Simulation summary

Formula	Symmetry	Theory	Calculated band gap Eg [eV]
InV4C2Sb	P-6m2, #187	DFT-HSE06	0.00